Simulation summary

Calculations on orthorhombic zinc diarsenide (ZnAs2) [Pna2_1] (carriers: holes, per-atom: 0.05) with r2SCAN yield a superconducting T_c at 0.05 holes/atom (r2SCAN) of 6.4 K, a superconducting T_c from an anisotropic r2SCAN calculation at a hole concentration of 0.05 per atom of 6.6 K, an EPC constant λ at a p-type doping level of 0.05 holes/atom (r2SCAN) of 0.77 and a r2SCAN logarithmically averaged phonon energy ħω_log at a doping of 0.05 holes per atom of 13.6 meV.